C₈H₈Br₄ [P2₁/c], at 1 GPa by rVV10 (remark: doubtful) → electron effective mass m* 2.15 m_0
Hf₄SnS₉Se [P3m1], at 8 GPa by r2SCAN+D3(BJ) → electron effective mass m* 0.49 m_0
In2Ga3P4As [Cm] by vdW-DF-cx → electron effective mass m* 0.07 m_0
LiCoC₂O₆ [R3̄] by PBEsol (remark: doubtful) → electron effective mass m* 3.00 m_0